formula; symmetry; system; functional; DOS within ~0.4 eV of EF [states/eV per atom]
Nb4Ru3PtSi8; I-42m; at the lattice parameters of Nb4Ni3PtSi8; N12; 0.696